(0001) surface of AlN with three fluorine atoms for every four outermost aluminum atoms, surface Al atom (bonded to 3 N, and to C of the adsorbate; 1.7 Å below the adsorbate-free surface's top heavy atom) beside intact adsorbed InMe3, 1.00 nm⁻² coverage
functional: r2SCAN+rVV10
remark: the slab has an unscreened polarization field; partly dissociated, with a bond stretched by over 18%; at best metastable, as a reacted form is lower; a bond of the surface opens
smallest bonded Al–N distance: 1.91 Å
d_max(Al–N): 1.94 Å
Al–C bond length to the adsorbate: 2.00 Å